Simulation summary

LAK on r2SCAN geometries gives an O atom (neighbours In at 2.00 Å (which has 4 O), In at 2.02 Å (4 O); 1.95 Å from the defect) with the most spin in its sphere at an O vacancy holding one H (charge 0; as H on metal; the missing O was bonded to 3 In; nearest metals In at 2.2 Å, In at 2.3 Å, In at 2.4 Å, Zn at 3.2 Å and In at 3.7 Å) in amorphous InGaZnO4 of low density (4.75 g/cm³) (remark: a learned potential made the glass; it may ionize in a larger cell; this form is never the stable one in HSE06) a net s spin on the atom (in its PAW sphere) of 0.006 electrons and a net p spin on the atom (in its PAW sphere) of 0.187 electrons.